crystal; symmetry; system; theory; remark; result
cubic RuSi; Pm-3m; S interstitial defect, ground-state configuration, S adjacent to 2 Si and 4 Ru, for H2S reacting to give dissolved S and free H2; RPBE on rescaled r2SCAN geometries; "not checked against measurements; the small cell strains the interstitial, raising its energy"; "solution energy (without zero-point energy) 6.57 eV; solution energy (with zero-point energy from r2SCAN) 6.51 eV"
cubic NiAl; Pm-3m; Si on the Ni site, rich limits from the elemental reference phases or the onset of spontaneous vacancy formation, neglecting secondary compound phases; RPBE on r2SCAN geometries; not checked against measurements; "solution energy (Ni-rich, Si from bulk Si) 1.98 eV; solution energy (Al-rich, Si from bulk Si) 0.94 eV"